Simulation summary

formula & symmetry & system & theory & perpendicular strain ε_⊥ along the (112̄0) normal [%] \\
\hline
BiV₆Sb & P6̄m2 & +2% biaxial strain in the (11-20) plane & DFT (PBE) & -1.422 \\
RuPt & P-6m2 & +1.5% biaxial strain in the (11-20) plane & DFT (r2SCAN) & -1.377 \\
ferroelectric TaLiO₃ & - & -2.4% biaxial strain in the (11-20) plane & DFT (PBEsol) & 1.397 \\
VTiBa₂S₆ & P3̄m1 & -1.5% biaxial strain in the (11-20) plane & DFT (LDA) & 1.160 \\
MgS & P6₃mc & -1.5% biaxial strain in the (11-20) plane & DFT (PBEsol) & 1.727 \\
ordered PbS₀.₅Te₀.₅ & R3̄m & -0.5% biaxial strain in the (11-20) plane & DFT (PBEsol) & 0.388 \\
ordered In₀.₅AlGa₀.₅S₃ & R3 & +3.6% biaxial strain in the (11-20) plane & DFT (LDA) & -2.789 \\
Al₅GaN₆ & P31m & -2% biaxial strain in the (11-20) plane & DFT (PBE) & 1.248 \\